DFT-r2SCAN predicts that MgCs2H4 in I4/mmm, #139 has a specific heat at constant volume at 298 K of 0.371 J/(g K).
r2SCAN+rVV10 predicts that NdTlS2 in R-3m, #166 has a specific heat at constant volume at 298 K of 0.230 J/(g K).
r2SCAN+U gives Cs2VO8P2 in Pnma, #62 a specific heat at constant volume at 298 K of 0.444 J/(g K).
DFT-r2SCAN gives BiLa3O3 in C2/m, #12 a specific heat at constant volume at 298 K of 0.235 J/(g K).
DFT-r2SCAN gives Hf3TiO8 in P-1 a specific heat at constant volume at 298 K of 0.314 J/(g K).
DFT-r2SCAN predicts that Cr3InZn2S8 in R-3m, #166 has a specific heat at constant volume at 298 K of 0.472 J/(g K).
r2SCAN+U gives MnNaF4 in P21/c, #14 a specific heat at constant volume at 298 K of 0.819 J/(g K).
r2SCAN+U gives V2FeAg3O8 in C2/c, #15 a specific heat at constant volume at 298 K of 0.453 J/(g K).
DFT-r2SCAN gives Na2Ge3P3 in C2/m, #12 a specific heat at constant volume at 298 K of 0.508 J/(g K).
DFT-r2SCAN gives KP4N7 in Pnma, #62 a specific heat at constant volume at 298 K of 0.650 J/(g K).
r2SCAN+U predicts that MnSrF5 in C2/c, #15 has a specific heat at constant volume at 298 K of 0.630 J/(g K).
r2SCAN+rVV10 gives Tl3KRb2Cl6 in C2/m, #12 a specific heat at constant volume at 298 K of 0.284 J/(g K).